{"formula": "ScGe₂SbTe₅", "sg": "#156", "case": "neutral tellurium monovacancy (next to 3 Sb), vs. pure elements, 36 atoms/cell", "xc": "r²SCAN+rVV10", "remark": "doubtful: it includes the strain energy of another functional's geometry", "defect formation enthalpy ΔHf [eV]": 2.11}
{"formula": "NaYS₂", "sg": "#166", "case": "neutral sodium monovacancy, vs. pure elements, 28 atoms/cell", "xc": "DFT-r2SCAN", "defect formation enthalpy ΔHf [eV]": 4.01}
{"formula": "NbMoN₂", "sg": "#25", "case": "neutral niobium on the molybdenum site, vs. pure elements, 32 atoms/cell", "xc": "DFT-r2SCAN", "defect formation enthalpy ΔHf [eV]": -1.84}
{"formula": "rhombohedral Al₄C₃", "case": "neutral carbon on the aluminum site (4-fold site), biaxially strained by -1.5% in the (0001) plane, supercell of 28 atoms, carbon-rich", "xc": "vdW-DF-cx", "remark": "doubtful: it includes the strain energy of another functional's geometry", "defect formation enthalpy ΔHf [eV]": 5.20}
{"formula": "CdNiO₂", "sg": "#166", "case": "neutral nickel monovacancy, vs. pure elements, 28 atoms/cell", "xc": "DFT-PBEsol", "remark": "doubtful", "defect formation enthalpy ΔHf [eV]": 0.41}
{"formula": "Cd₂PCl", "sg": "#160", "case": "neutral chlorine monovacancy, vs. pure elements, 28 atoms/cell", "xc": "r²SCAN+D4", "defect formation enthalpy ΔHf [eV]": 2.83}
{"formula": "CdZn₂Te₃", "sg": "#156", "case": "neutral tellurium monovacancy (next to 4 Zn), vs. pure elements, 24 atoms/cell", "xc": "DFT-PBEsol", "defect formation enthalpy ΔHf [eV]": 2.99}
{"formula": "inverse perovskite LiSrH₃", "sg": "#221", "case": "neutral hydrogen monovacancy, vs. pure elements, 40 atoms/cell", "xc": "DFT-PBEsol", "defect formation enthalpy ΔHf [eV]": 1.34}
{"formula": "TaW₃Si₈", "sg": "#69", "case": "neutral silicon monovacancy (next to 5 Si, 2 Ta and 3 W), vs. pure elements, 24 atoms/cell", "xc": "DFT-PBE", "defect formation enthalpy ΔHf [eV]": 2.64}
{"formula": "SnGeSi10", "sg": "Cm", "case": "neutral Si vacancy (site 1 of 10), 36-atom cell, from the pure elements", "xc": "WC", "remark": "doubtful: it includes the strain energy of another functional's geometry", "defect formation enthalpy ΔHf [eV]": 2.27}
{"formula": "chalcopyrite CuAlSe₂", "case": "neutral selenium monovacancy, vs. pure elements, 32 atoms/cell", "xc": "DFT-PBE", "defect formation enthalpy ΔHf [eV]": 3.07}
{"formula": "TaSnS₂", "sg": "#194", "case": "neutral tin monovacancy, vs. pure elements, 32 atoms/cell", "xc": "DFT-PBE", "remark": "doubtful: it includes the strain energy of another functional's geometry", "defect formation enthalpy ΔHf [eV]": 0.50}
{"formula": "Si3P4", "sg": "I-43d", "case": "neutral P-on-Si antisite, 28-atom cell, Si-rich", "xc": "MACE-MPA-0 (machine-learned potential)", "defect formation enthalpy ΔHf [eV]": 0.83}
{"formula": "RhNiAs", "sg": "#129", "case": "neutral rhodium on the nickel site, vs. pure elements, 24 atoms/cell", "xc": "DFT-PBEsol", "defect formation enthalpy ΔHf [eV]": 0.35}
{"formula": "ZrSnSe₄", "sg": "#164", "case": "neutral selenium monovacancy (next to 3 Sn), vs. pure elements, 24 atoms/cell", "xc": "DFT (LDA)", "remark": "doubtful: it includes the strain energy of another functional's geometry", "defect formation enthalpy ΔHf [eV]": 1.44}
{"formula": "TaMoS₄", "sg": "#187", "case": "neutral sulfur monovacancy (next to 3 Mo), vs. pure elements, 24 atoms/cell", "xc": "PBE+D3(BJ)", "defect formation enthalpy ΔHf [eV]": 3.56}
{"formula": "Sc₂In₃Al₃N₈", "sg": "#35", "case": "neutral aluminum monovacancy (site 2 of 2), vs. pure elements, 32 atoms/cell", "xc": "PET-OMat-S (machine-learned potential)", "defect formation enthalpy ΔHf [eV]": 8.75}
{"formula": "ScGaN2", "sg": "R-3m", "case": "neutral Ga vacancy, 28-atom cell, from the pure elements", "xc": "DFT-r2SCAN", "remark": "doubtful", "defect formation enthalpy ΔHf [eV]": 6.03}
{"formula": "Cu₂InGaO₄", "sg": "#164", "case": "neutral oxygen monovacancy (next to 1 Cu and 3 Ga), vs. pure elements, 32 atoms/cell", "xc": "PBE+D3(BJ)", "remark": "doubtful: it includes the strain energy of another functional's geometry", "defect formation enthalpy ΔHf [eV]": 4.05}
{"formula": "bixbyite In₂O₃", "case": "neutral indium monovacancy (site 2 of 2), 40-atom simulation cell, O-rich chemical potentials", "xc": "AM05", "remark": "doubtful: it includes the strain energy of another functional's geometry", "defect formation enthalpy ΔHf [eV]": 5.08}
{"formula": "WMo₃N₄", "sg": "#187", "case": "neutral interstitial boron, vs. pure elements, 32 atoms/cell", "xc": "DFT-PBEsol", "defect formation enthalpy ΔHf [eV]": 4.84}
{"formula": "In₄GaP₃As₂", "sg": "#8", "case": "neutral interstitial phosphorus, vs. pure elements, 30 atoms/cell", "xc": "PBE+D4", "remark": "doubtful: it includes the strain energy of another functional's geometry", "defect formation enthalpy ΔHf [eV]": 1.92}
{"formula": "Li₃In", "sg": "#139", "case": "neutral lithium monovacancy (site 1 of 2), 32-atom simulation cell, Li-rich chemical potentials", "xc": "DFT-PBE", "defect formation enthalpy ΔHf [eV]": 1.01}
{"formula": "In7P2As5", "sg": "R3m", "case": "neutral As-on-P antisite (site 2 of 2), 42-atom cell, from the pure elements", "xc": "DFT (LDA)", "remark": "doubtful: it includes the strain energy of another functional's geometry", "defect formation enthalpy ΔHf [eV]": -0.09}
{"formula": "HfZrS3Te", "sg": "P3m1", "case": "neutral Zr vacancy, 24-atom cell, from the pure elements", "xc": "r²SCAN+rVV10", "remark": "doubtful: it includes the strain energy of another functional's geometry", "defect formation enthalpy ΔHf [eV]": 5.11}
{"formula": "TiAl3", "sg": "Cmmm", "case": "neutral Al-on-Ti antisite, 36-atom cell, Ti-rich", "xc": "revTPSS", "remark": "doubtful: it includes the strain energy of another functional's geometry", "defect formation enthalpy ΔHf [eV]": 1.45}
{"formula": "BaSrNb₂O₆", "sg": "#123", "case": "neutral oxygen monovacancy (6-fold site), vs. pure elements, 30 atoms/cell", "xc": "DFT-PBE", "defect formation enthalpy ΔHf [eV]": 6.01}
{"formula": "wurtzite InN", "case": "neutral nitrogen monovacancy, 36-atom simulation cell, In-rich chemical potentials", "xc": "optB88-vdW", "remark": "doubtful: it includes the strain energy of another functional's geometry", "defect formation enthalpy ΔHf [eV]": 1.43}
{"formula": "ZrScHg6", "sg": "P-6m2", "case": "neutral Sc-on-Hg antisite (site 1 of 2), 24-atom cell, from the pure elements", "xc": "DFT-PBEsol", "defect formation enthalpy ΔHf [eV]": -0.30}
{"formula": "HfTiSi₄", "sg": "#38", "case": "neutral titanium monovacancy, vs. pure elements, 30 atoms/cell", "xc": "PET-OMAD-S (machine-learned potential)", "defect formation enthalpy ΔHf [eV]": 2.96}
{"formula": "InGa₃S₄", "sg": "#156", "case": "neutral gallium monovacancy (site 1 of 3), vs. pure elements, 32 atoms/cell", "xc": "PBE+rVV10L", "remark": "doubtful: it includes the strain energy of another functional's geometry", "defect formation enthalpy ΔHf [eV]": 3.24}
{"formula": "RbAu4In2", "sg": "I4/mcm", "case": "neutral Au-on-In antisite, 28-atom cell, from the pure elements", "xc": "r²SCAN+D4", "remark": "doubtful: it includes the strain energy of another functional's geometry", "defect formation enthalpy ΔHf [eV]": 0.72}